Relaxed structures from a DFT study of Au on Si's site next to C on Si's site in Si (Fd-3m)

They can include metastable forms and reference structures, such as a clean host or a free molecule. Learned potentials proposed many of the starting structures, and made any amorphous part.

A periodic cell (AuCSi254, charge -1), relaxed in HSE06:
256
Lattice="-10.8781 10.8781 10.8781 10.8781 -10.8781 10.8781 10.8781 10.8781 -10.8781" pbc="T T T"
Si 10.883 8.158 -8.159
Si 8.162 10.874 -8.163
Si 9.527 6.8 -6.793
Si 6.804 9.515 -6.796
Si 9.523 12.228 -6.799
Si 6.799 14.931 -6.776
Si 10.892 5.45 -5.422
Si 8.167 8.159 -5.43
Si 8.164 13.579 -5.431
Si 9.521 4.087 -4.074
Si 6.8 6.797 -4.077
Si 9.531 9.517 -4.063
Si 6.794 12.229 -4.077
Si 14.956 4.126 -4.027
Si 12.248 6.81 -4.05
Si 10.885 2.735 -2.711
Si 16.319 2.745 -2.689
Si 8.165 5.445 -2.713
Si 5.438 8.156 -2.719
Si 10.9 8.172 -2.687
Si 8.153 10.875 -2.717
Si 5.433 13.602 -2.731
Si 13.616 5.509 -2.633
Si 14.957 1.361 -1.355
Si 6.798 4.068 -1.377
Si 4.077 6.785 -1.371
Si 9.527 6.805 -1.35
Si 1.359 9.519 -1.355
Si 6.797 9.515 -1.354
Si 4.079 12.241 -1.364
Si 9.504 12.246 -1.364
Si 12.243 4.098 -1.343
Si 2.722 2.711 -0.015
Si 8.173 2.736 -0.004
Si 13.595 2.716 0.005
Si -0.007 5.443 0.008
Si 5.441 5.43 -0.009
Si 10.93 5.5 0.018
Si 2.722 8.153 -0.003
Si 8.161 8.161 0.008
Si 0.004 10.881 0.004
Si 5.438 10.881 0.001
Si 2.721 13.605 -0.005
Si 2.717 19.034 -0.013
Si 14.955 -1.36 1.363
Si 1.363 1.356 1.354
Si 6.805 1.365 1.352
Si 12.227 1.355 1.36
Si 17.675 1.357 1.363
Si -1.363 4.082 1.368
Si 4.081 4.071 1.353
Si 9.543 4.107 1.357
Si 14.933 4.075 1.378
Si 1.362 6.8 1.363
Si 6.798 6.794 1.359
Si 12.318 6.883 1.373
Si -1.355 9.542 1.377
Si 4.079 9.521 1.363
Si 9.524 9.525 1.36
Si 1.365 12.248 1.36
Si 6.797 12.245 1.361
Si 4.081 14.966 1.357
Si 1.354 17.67 1.352
Si -1.352 20.395 1.353
Si 5.438 -2.719 2.719
Si 10.869 -2.72 2.723
Si 16.317 -2.721 2.723
Si 2.722 -0.003 2.719
Si 8.142 -0.013 2.72
Si 13.583 -0.005 2.727
Si 0.002 2.717 2.722
Si 5.439 2.714 2.719
Si 10.843 2.691 2.72
Si 16.312 2.715 2.723
Si 2.724 5.435 2.715
Si 8.158 5.435 2.724
Si 13.536 5.392 2.736
Si 0.004 8.164 2.723
Si 5.44 8.158 2.723
Si 10.88 8.157 2.721
Si -2.673 10.939 2.735
Si 2.724 10.892 2.727
Si 8.16 10.883 2.718
Si 0.028 13.632 2.72
Si 5.439 13.607 2.723
Si -2.716 16.317 2.724
Si 2.731 16.334 2.72
Si -2.707 5.426 2.777
Si 14.992 6.741 3.911
Si 4.085 -4.071 4.089
Si 9.514 -4.081 4.088
Si 14.949 -4.08 4.083
Si 1.366 -1.364 4.084
Si 6.79 -1.367 4.088
Si 12.216 -1.361 4.096
Si 9.491 1.34 4.087
Si 4.083 1.353 4.084
Si 14.948 1.355 4.081
Si 12.189 4.037 4.079
Si 1.369 4.074 4.08
Si 6.798 4.07 4.085
Si -1.333 6.798 4.102
Si 4.082 6.793 4.083
Si 9.516 6.799 4.078
Si 1.364 9.527 4.081
Si 6.799 9.526 4.083
Si -1.318 12.286 4.079
Si 4.08 12.259 4.097
Si 1.379 14.984 4.087
Si 13.584 -2.722 5.448
Si 0.003 -0.004 5.442
Si 16.313 -0.004 5.437
Si 2.723 2.715 5.442
Si 13.582 2.714 5.439
Si 0.018 5.433 5.447
Si 5.439 5.43 5.448
Si 10.868 5.43 5.438
Si 16.294 5.45 5.388
Si -2.731 8.18 5.388
Si 2.723 8.162 5.437
Si 8.16 8.159 5.438
Si 0.005 10.893 5.439
Si 5.441 10.892 5.448
Si -2.711 13.606 5.437
Si 5.441 -5.432 5.456
Si 2.726 -2.715 5.456
Si 8.151 -2.722 5.456
Si 5.434 -0.008 5.456
Si 10.844 -0.008 5.469
Si 8.147 2.706 5.456
Si 2.727 13.631 5.469
Si -4.086 6.804 6.749
Si 12.267 6.803 6.746
Si -4.085 12.207 6.745
Si 9.512 -6.793 6.815
Si 6.791 -4.072 6.824
Si 12.22 -4.082 6.814
Si 4.075 -1.356 6.829
Si 14.954 -1.363 6.8
Si 6.787 1.349 6.828
Si 1.357 1.362 6.8
Si 12.225 1.355 6.806
Si -1.36 4.079 6.796
Si 4.08 4.066 6.815
Si 9.51 4.076 6.804
Si 14.957 4.085 6.777
Si 1.369 6.803 6.802
Si 6.8 6.797 6.801
Si -1.366 9.518 6.776
Si 4.082 9.522 6.8
Si 9.554 9.524 6.76
Si 1.364 12.25 6.806
Si 6.8 12.256 6.814
Si 9.471 -1.359 6.851
Si 13.596 -5.461 8.139
Si 13.595 5.441 8.138
Si -2.732 5.451 8.132
Si -5.438 8.157 8.125
Si -0.005 8.164 8.147
Si 10.898 8.152 8.126
Si -2.722 10.88 8.137
Si 8.18 10.879 8.139
Si -5.433 13.577 8.125
Si 8.149 -5.43 8.187
Si 5.436 -2.717 8.197
Si 10.853 -2.721 8.188
Si 2.705 0.014 8.175
Si 8.088 -0.019 8.245
Si 13.594 -0.003 8.16
Si -0.005 2.724 8.158
Si 5.425 2.698 8.191
Si 10.862 2.712 8.167
Si 2.723 5.444 8.161
Si 8.152 5.432 8.166
Si 5.441 8.16 8.16
Si 2.722 10.881 8.16
Si 9.519 -9.513 9.515
Si 12.232 -6.801 9.515
Si 9.499 1.354 9.535
Si -4.085 4.089 9.503
Si 1.351 4.093 9.514
Si 6.792 4.07 9.528
Si 12.234 4.081 9.509
Si -6.799 6.803 9.497
Si -1.37 6.804 9.503
Si 4.083 6.8 9.524
Si 9.528 6.799 9.501
Si -4.084 9.518 9.497
Si 1.356 9.518 9.514
Si 6.812 9.521 9.508
Si -6.799 12.226 9.49
Si -1.362 12.242 9.509
Si 6.783 -6.76 9.57
Si 9.48 -4.064 9.569
Si 4.075 -3.966 9.65
Si 1.387 -1.351 9.566
Si 6.686 -1.356 9.65
Si 4.07 1.332 9.566
Si 8.154 -8.152 10.886
Si -0.011 0.018 10.867
Si -2.729 2.731 10.871
Si 2.701 2.73 10.867
Si 8.098 2.667 10.896
Si -5.443 5.447 10.866
Si -0.012 5.448 10.871
Si 5.436 5.436 10.886
Si 10.861 5.424 10.874
Si -2.728 8.162 10.866
Si 2.716 8.159 10.879
Si 8.167 8.156 10.87
Si -5.437 10.88 10.865
Si -0.007 10.876 10.873
Si 5.444 10.875 10.875
Si 5.427 -5.382 10.972
Si 8.103 -2.707 10.971
Si 2.87 -2.448 11.08
Si 5.167 -0.151 11.079
C 3.878 -1.158 12.086
Si 1.372 1.346 12.226
Si -1.358 4.077 12.236
Si 4.072 4.073 12.238
Si 9.49 4.054 12.235
Si -4.08 6.799 12.233
Si 1.353 6.8 12.239
Si 6.803 6.799 12.237
Si -6.798 9.517 12.23
Si -1.368 9.516 12.235
Si 6.714 1.279 12.251
Si 6.778 -4.057 12.407
Au 5.208 -2.49 13.331
Si 2.854 -0.135 13.335
Si 0.01 2.709 13.589
Si 5.44 2.717 13.599
Si -2.72 5.439 13.599
Si 2.714 5.437 13.596
Si 6.857 -1.396 14.788
Si 1.45 -1.36 14.852
Si 4.079 1.269 14.852
Si -1.349 1.359 14.955
Si -4.079 4.083 14.967
Si 1.36 4.068 14.955
Si 6.798 4.081 14.956
Si 2.777 -2.759 16.21
Si 5.477 -0.06 16.209
Si 0.061 -0.015 16.252
Si -2.713 2.721 16.322
Si 2.734 2.658 16.252
Si -0.002 5.432 16.322
Si 5.438 5.437 16.316
Si 4.101 -1.382 17.599
Si 4.073 4.043 17.638
Si 1.368 1.35 17.652
Si 2.741 -0.022 18.988
Si 0.007 2.712 19.026
Si 1.371 -1.361 20.369
Si 0.008 -0.003 21.742

A periodic cell (AuCSi254, charge +1), relaxed in DD-r2SCAN (8.5% exact exchange):
256
Lattice="-10.8755 10.8755 10.8755 10.8755 -10.8755 10.8755 10.8755 10.8755 -10.8755" pbc="T T T"
Si 10.877 10.872 -10.871
Si 9.515 9.512 -9.513
Si 8.158 10.875 -8.153
Si 14.949 6.799 -6.799
Si 6.811 9.514 -6.784
Si 12.231 9.511 -6.795
Si 10.877 5.439 -5.431
Si 8.176 8.155 -5.418
Si 5.448 10.876 -5.43
Si 4.081 4.079 -4.077
Si 9.514 4.077 -4.079
Si 14.953 4.088 -4.069
Si 6.804 6.793 -4.077
Si 12.242 6.801 -4.066
Si 4.082 9.519 -4.077
Si 6.812 12.24 -4.069
Si 9.555 9.511 -4.044
Si 10.877 2.726 -2.717
Si 8.167 5.441 -2.716
Si 13.602 5.456 -2.7
Si 5.44 8.154 -2.722
Si 10.935 8.166 -2.661
Si 2.719 10.878 -2.72
Si 8.179 10.871 -2.7
Si 5.438 13.614 -2.739
Si 4.081 1.358 -1.355
Si 14.949 1.358 -1.358
Si 6.804 4.079 -1.363
Si 12.242 4.09 -1.356
Si 17.682 4.061 -1.369
Si 4.082 6.797 -1.36
Si 9.536 6.804 -1.352
Si 1.361 9.52 -1.358
Si 6.801 9.516 -1.359
Si 4.079 12.248 -1.373
Si 1.361 20.388 -1.355
Si 20.389 1.355 -1.349
Si 1.363 4.08 -1.349
Si 5.446 0.003 0.003
Si 16.313 0.001 0
Si 2.722 2.717 0.005
Si 8.176 2.739 -0.001
Si 13.595 2.722 0.002
Si 19.032 2.714 0.006
Si 0.004 5.437 0.006
Si 5.44 5.435 -0.002
Si 10.935 5.496 0.01
Si 2.717 8.156 0
Si 8.16 8.155 -0.002
Si -0.004 10.875 0.002
Si 5.435 10.879 -0.008
Si 2.717 13.602 -0.011
Si 2.715 19.024 0.003
Si 12.349 6.882 1.347
Si 4.078 -1.36 1.359
Si 9.515 -1.356 1.356
Si 14.954 -1.36 1.359
Si 1.357 1.362 1.363
Si 6.811 1.372 1.358
Si 12.231 1.361 1.355
Si 17.671 1.358 1.364
Si 4.082 4.079 1.363
Si 9.555 4.113 1.355
Si 14.96 4.084 1.353
Si 1.361 6.799 1.364
Si 6.801 6.797 1.36
Si 4.079 9.516 1.359
Si 9.514 9.52 1.363
Si 1.357 12.238 1.355
Si 6.792 12.233 1.356
Si 4.075 14.955 1.356
Si 1.346 17.659 1.358
Si 5.438 -2.719 2.72
Si 10.877 -2.715 2.715
Si 16.321 -2.716 2.722
Si 2.718 0 2.72
Si 8.158 0.003 2.718
Si 13.593 0.001 2.72
Si -0.006 2.725 2.721
Si 5.448 2.726 2.72
Si 10.877 2.722 2.719
Si 16.311 2.722 2.718
Si 2.719 5.436 2.722
Si 13.598 5.443 2.715
Si 8.179 5.456 2.714
Si 5.435 8.148 2.722
Si -0.004 8.158 2.718
Si 10.931 8.2 2.693
Si 2.717 10.876 2.72
Si 8.15 10.877 2.72
Si -0.003 13.593 2.719
Si 5.433 13.593 2.715
Si 2.715 16.312 2.718
Si -0.008 19.021 2.72
Si 9.514 -4.068 4.074
Si 14.957 -4.074 4.077
Si 6.795 -1.355 4.077
Si 12.232 -1.356 4.081
Si -1.361 1.361 4.081
Si 4.083 1.362 4.08
Si 9.515 1.362 4.08
Si 14.958 1.361 4.082
Si 1.357 4.079 4.081
Si 6.812 4.088 4.084
Si 12.241 4.08 4.072
Si -1.372 6.801 4.071
Si 4.079 6.783 4.092
Si 9.549 6.824 4.079
Si 1.357 9.511 4.082
Si 6.792 9.513 4.077
Si -1.361 12.228 4.072
Si 4.075 12.237 4.081
Si 9.481 12.249 4.093
Si 1.356 14.955 4.08
Si 6.786 14.956 4.074
Si -1.369 17.657 4.084
Si 2.719 -2.718 5.441
Si 8.156 -2.714 5.433
Si 13.598 -2.715 5.436
Si 0.001 -0.001 5.441
Si 5.436 -0.001 5.441
Si 10.869 0.002 5.444
Si -2.721 2.726 5.436
Si 2.719 2.717 5.441
Si 8.154 2.717 5.445
Si 13.594 2.722 5.436
Si -0.007 5.439 5.436
Si 10.884 5.44 5.429
Si 2.717 8.146 5.445
Si -2.777 8.166 5.378
Si 8.162 8.16 5.432
Si -0.003 10.875 5.436
Si 5.433 10.872 5.436
Si -2.722 13.586 5.429
Si 2.717 13.6 5.444
Si 5.432 16.313 5.433
Si 10.863 -5.416 5.45
Si 5.438 5.417 5.458
Si 8.134 13.607 5.45
Si 9.513 -6.795 6.8
Si 6.806 -4.088 6.78
Si 12.239 -4.068 6.799
Si 4.085 -1.366 6.803
Si 9.506 -1.359 6.807
Si 1.366 1.352 6.799
Si 6.793 1.352 6.81
Si 12.233 1.362 6.798
Si 4.083 4.039 6.832
Si -1.359 4.077 6.799
Si 9.517 4.08 6.796
Si 14.958 4.113 6.758
Si -4.086 6.804 6.777
Si 1.354 6.781 6.807
Si 6.801 6.79 6.799
Si 12.234 6.824 6.765
Si -1.394 9.511 6.758
Si 4.075 9.512 6.798
Si 9.515 9.513 6.799
Si -4.105 12.235 6.765
Si 1.356 12.237 6.798
Si 6.786 12.231 6.799
Si 5.457 -2.738 8.141
Si -2.723 5.441 8.146
Si 13.599 5.456 8.134
Si -0.02 8.155 8.137
Si -2.738 10.871 8.134
Si 10.863 -8.144 8.179
Si 8.158 -5.44 8.155
Si 13.589 -5.438 8.157
Si 10.88 -2.714 8.157
Si 2.723 -0.004 8.162
Si 8.138 -0.009 8.175
Si 0.008 2.71 8.16
Si 5.428 2.658 8.215
Si 10.868 2.717 8.159
Si 2.723 5.414 8.175
Si 8.153 5.427 8.16
Si -5.436 8.155 8.153
Si 5.44 8.154 8.154
Si 10.881 8.16 8.151
Si -8.158 10.877 8.163
Si 2.715 10.875 8.155
Si 8.156 10.881 8.157
Si -5.441 13.588 8.151
Si 5.432 13.59 8.157
Si 4.107 -4.063 9.532
Si 9.533 -4.088 9.507
Si 6.781 -1.388 9.532
Si -1.327 1.36 9.543
Si 9.503 1.352 9.52
Si 1.359 4.045 9.543
Si -4.075 4.079 9.509
Si 6.79 4.058 9.523
Si 12.229 4.088 9.501
Si -6.798 6.797 9.512
Si -1.361 6.793 9.509
Si 4.078 6.793 9.517
Si 9.514 6.79 9.512
Si -4.079 9.516 9.512
Si 1.346 9.514 9.502
Si 6.797 9.512 9.516
Si -1.369 12.24 9.501
Si 1.473 -1.373 9.601
Si 4.091 1.245 9.601
Si 5.457 -5.454 10.856
Si 8.172 -2.738 10.856
Si 0.055 -0.026 10.919
Si -2.713 2.713 10.879
Si 2.745 2.663 10.919
Si 8.098 2.658 10.885
Si -5.436 5.435 10.873
Si 0.006 5.431 10.879
Si 5.439 5.434 10.874
Si 10.855 5.417 10.875
Si -2.716 8.154 10.873
Si 2.715 8.159 10.867
Si 8.159 8.154 10.873
Si -0.008 10.876 10.865
Si 2.995 -2.582 11.013
Si 5.3 -0.276 11.013
C 4.246 -1.528 12.067
Si 9.506 -6.788 12.235
Si 6.781 -4.063 12.206
Si 9.51 -1.367 12.228
Si 6.712 1.245 12.222
Si 9.481 4.039 12.23
Si -1.361 4.079 12.232
Si 4.074 4.08 12.239
Si -4.078 6.797 12.232
Si 1.361 6.802 12.232
Si 6.796 6.793 12.235
Si 1.359 1.359 12.338
Si 5.3 -2.582 13.318
Au 2.974 -0.256 13.339
Si 8.138 -5.419 13.586
Si 8.151 -0.004 13.59
Si -0.01 2.728 13.64
Si 5.394 2.663 13.569
Si -2.719 5.438 13.6
Si 2.717 5.444 13.596
Si 8.138 5.414 13.59
Si 4.091 -3.994 14.84
Si 6.712 -1.373 14.84
Si 6.793 -6.785 14.947
Si 1.359 -1.257 14.954
Si 3.975 1.359 14.954
Si 6.77 4.045 14.954
Si 1.344 4.113 14.969
Si 5.428 -5.38 16.253
Si 2.745 -2.676 16.258
Si -0.01 0.045 16.323
Si 5.394 -0.026 16.258
Si 2.673 2.728 16.323
Si 5.434 5.431 16.307
Si 4.074 -1.356 17.674
Si 1.344 1.374 17.708

A periodic cell (AuCSi254, net moment 1 μB), relaxed in DD-r2SCAN (8.5% exact exchange):
256
Lattice="-10.8755 10.8755 10.8755 10.8755 -10.8755 10.8755 10.8755 10.8755 -10.8755" pbc="T T T"
Si 9.517 6.794 -6.794
Si 14.951 6.798 -6.793
Si 6.799 9.516 -6.796
Si 12.235 9.513 -6.797
Si 9.515 12.232 -6.8
Si 6.799 14.946 -6.784
Si 10.879 5.44 -5.427
Si 8.161 8.156 -5.433
Si 10.872 10.874 -5.441
Si 8.16 13.588 -5.433
Si 6.797 6.793 -4.08
Si 12.238 6.805 -4.06
Si 9.523 9.517 -4.069
Si 6.791 12.233 -4.08
Si 14.949 4.122 -4.036
Si 10.88 2.731 -2.713
Si 16.312 2.755 -2.686
Si 8.162 5.437 -2.719
Si 5.437 8.154 -2.723
Si 10.89 8.166 -2.698
Si 8.148 10.875 -2.722
Si 5.435 13.599 -2.724
Si 13.606 5.503 -2.65
Si 14.953 1.372 -1.352
Si 6.799 4.06 -1.383
Si 4.078 6.782 -1.376
Si 9.523 6.802 -1.356
Si 1.364 9.517 -1.363
Si 6.794 9.513 -1.36
Si 4.077 12.237 -1.362
Si 9.497 12.244 -1.368
Si 6.791 14.956 -1.358
Si 4.072 17.674 -1.364
Si 12.24 4.1 -1.348
Si 5.44 0.004 -0.003
Si 10.873 0.005 -0.003
Si 16.316 0.003 -0.004
Si 2.72 2.716 -0.008
Si 8.173 2.735 -0.004
Si 13.598 2.735 0.008
Si 0 5.442 0
Si 5.439 5.425 -0.015
Si 10.927 5.498 0.013
Si 2.724 8.152 -0.009
Si 8.156 8.157 0.001
Si 0.01 10.881 -0.005
Si 5.437 10.877 -0.001
Si 2.719 13.6 -0.003
Si 8.148 13.599 0.001
Si 2.709 19.028 -0.002
Si 9.515 -1.357 1.36
Si 14.952 -1.356 1.361
Si 1.36 1.359 1.356
Si 6.807 1.368 1.355
Si 12.233 1.368 1.36
Si 17.669 1.364 1.361
Si -1.357 4.085 1.361
Si 4.082 4.073 1.354
Si 9.544 4.112 1.354
Si 14.951 4.1 1.378
Si 1.368 6.797 1.356
Si 6.796 6.791 1.354
Si 12.312 6.898 1.358
Si -1.34 9.522 1.355
Si 4.079 9.516 1.36
Si 9.517 9.521 1.355
Si 1.364 12.24 1.359
Si 6.794 12.236 1.362
Si 4.077 14.958 1.36
Si 1.345 17.661 1.357
Si 5.437 -2.72 2.72
Si 10.873 -2.719 2.721
Si 16.312 -2.72 2.721
Si 2.718 -0.002 2.719
Si 8.155 0.002 2.72
Si 13.584 0.002 2.723
Si 19.03 0.001 2.715
Si 0.002 2.721 2.722
Si 5.439 2.716 2.718
Si 10.873 2.726 2.72
Si 16.311 2.725 2.722
Si 2.726 5.437 2.715
Si 8.156 5.437 2.719
Si 13.596 5.471 2.726
Si 0.011 8.157 2.719
Si 5.439 8.155 2.721
Si 10.873 8.158 2.718
Si 2.724 10.885 2.724
Si 8.156 10.875 2.718
Si -0.005 13.59 2.717
Si 5.437 13.599 2.722
Si -2.721 16.307 2.721
Si 2.714 16.313 2.72
Si -0.002 19.03 2.719
Si -2.705 5.441 2.759
Si 9.517 -4.081 4.082
Si 6.796 -1.361 4.082
Si 12.22 -1.357 4.091
Si 4.083 1.354 4.079
Si 9.511 1.362 4.083
Si 14.947 1.363 4.077
Si 1.373 4.073 4.076
Si 6.797 4.074 4.082
Si 12.231 4.091 4.077
Si -1.316 6.782 4.095
Si 4.082 6.793 4.083
Si 9.512 6.8 4.076
Si 1.368 9.52 4.079
Si 6.796 9.523 4.084
Si -1.366 12.226 4.073
Si 4.078 12.252 4.094
Si 1.355 14.955 4.084
Si 5.437 -5.433 5.446
Si 2.719 -2.717 5.445
Si 8.154 -2.721 5.445
Si 13.589 -2.72 5.439
Si 5.435 -0.006 5.446
Si 16.309 0.001 5.433
Si 2.725 2.715 5.437
Si 8.149 2.711 5.449
Si 13.587 2.726 5.435
Si 5.438 5.429 5.446
Si 10.865 5.438 5.438
Si -2.706 8.119 5.433
Si 13.6 8.149 5.4
Si 2.726 8.161 5.439
Si 8.156 8.157 5.439
Si 0 10.877 5.434
Si -2.723 13.586 5.428
Si 10.851 -0.001 5.459
Si 0.027 5.425 5.451
Si 5.439 10.891 5.45
Si 2.721 13.62 5.463
Si -4.083 12.187 6.743
Si 9.513 -6.795 6.803
Si 6.791 -4.072 6.806
Si 12.229 -4.084 6.798
Si 4.071 -1.356 6.811
Si 9.478 -1.357 6.834
Si 14.952 -1.36 6.794
Si 1.351 1.365 6.787
Si 6.787 1.351 6.814
Si 12.226 1.362 6.799
Si -1.358 4.078 6.798
Si 4.079 4.065 6.811
Si 9.509 4.076 6.8
Si 14.95 4.085 6.79
Si -4.077 6.785 6.802
Si 1.373 6.8 6.803
Si 6.797 6.794 6.802
Si 12.234 6.798 6.782
Si -1.358 9.515 6.79
Si 4.082 9.522 6.802
Si 9.544 9.521 6.764
Si 1.358 12.243 6.801
Si 6.799 12.258 6.815
Si -1.362 14.949 6.796
Si 13.596 -5.462 8.132
Si 13.588 5.441 8.149
Si -5.439 8.154 8.149
Si 10.875 8.156 8.147
Si -2.724 10.869 8.143
Si 8.173 10.88 8.14
Si -5.438 13.563 8.12
Si 8.152 -5.427 8.167
Si 5.435 -2.716 8.172
Si 10.868 -2.716 8.163
Si 2.699 0.015 8.152
Si 8.094 -0.014 8.221
Si 13.595 0.003 8.152
Si -0.005 2.721 8.155
Si 5.426 2.694 8.182
Si 10.861 2.714 8.162
Si -2.717 5.434 8.162
Si 2.725 5.44 8.161
Si 8.149 5.428 8.165
Si 0.001 8.154 8.155
Si 5.44 8.158 8.16
Si 2.72 10.883 8.159
Si 9.515 -9.508 9.513
Si 12.234 -6.801 9.508
Si 9.507 -4.072 9.529
Si 1.372 -1.339 9.541
Si 4.058 1.332 9.545
Si 9.498 1.351 9.525
Si 1.351 4.09 9.51
Si 6.788 4.062 9.525
Si 12.227 4.077 9.513
Si -1.361 6.8 9.518
Si 4.083 6.797 9.522
Si 9.512 6.793 9.512
Si -4.082 9.515 9.511
Si 1.359 9.52 9.516
Si 6.807 9.52 9.507
Si -6.798 12.227 9.503
Si -1.361 12.239 9.508
Si 6.792 -6.743 9.565
Si 4.067 -3.962 9.618
Si 6.691 -1.354 9.613
Si 8.152 -8.143 10.883
Si 8.141 -2.699 10.901
Si -0.02 0.018 10.859
Si 2.699 2.725 10.861
Si 8.095 2.656 10.889
Si -5.442 5.443 10.874
Si -0.004 5.442 10.877
Si 5.435 5.431 10.882
Si 10.852 5.417 10.876
Si -2.721 8.161 10.875
Si 2.718 8.157 10.877
Si 8.156 8.156 10.874
Si 5.426 -5.349 10.957
Si 2.849 -2.448 11.031
Si 5.162 -0.158 11.035
C 3.888 -1.188 12.066
Si 1.372 1.337 12.215
Si 6.692 1.265 12.23
Si 9.478 4.043 12.232
Si -1.353 4.07 12.235
Si 4.071 4.066 12.232
Si -4.077 6.796 12.235
Si 1.359 6.797 12.238
Si 6.796 6.794 12.236
Si -6.799 9.514 12.232
Si 9.516 9.515 12.232
Si 6.837 -4.01 12.35
Au 5.218 -2.459 13.334
Si 2.848 -0.152 13.324
Si 8.145 -0.02 13.576
Si 0.014 2.699 13.585
Si 5.435 2.705 13.592
Si -2.715 5.434 13.596
Si 2.718 5.431 13.593
Si 4.067 1.26 14.838
Si 4.118 -4.059 14.927
Si 6.84 -1.469 14.881
Si 1.437 -1.357 14.852
Si -1.352 1.357 14.949
Si 1.362 4.061 14.947
Si 6.791 4.071 14.948
Si -4.078 4.08 14.959
Si 4.075 6.794 14.954
Si 5.427 -0.08 16.223
Si 2.73 2.651 16.249
Si 5.438 -5.426 16.3
Si 0.052 -0.012 16.253
Si -2.714 2.719 16.315
Si 0.003 5.428 16.312
Si 5.437 5.431 16.309
Si 4.077 -1.378 17.648
Si 4.074 4.037 17.63
Si 1.364 1.349 17.652
Si 2.723 -0.009 19.014
Si 0.005 2.714 19.021
Si 1.358 -1.36 20.382
Si -0.002 0.003 21.746
